molecule of O2 occupying an interstice in an amorphous oxide of Ga and Zn in the atomic ratio 5:1, charge -1, as a superoxide ion, with O bonded to Ga at 2.14 Å, and O bonded to Ga at 1.98 Å by r2SCAN meta-GGA (remark: a learned potential made the glass) → O-O bond length 1.314 Å, highest harmonic wavenumber of the defect's atoms, with the host held 1193 cm-1, mean Bader charge of that O -0.38 e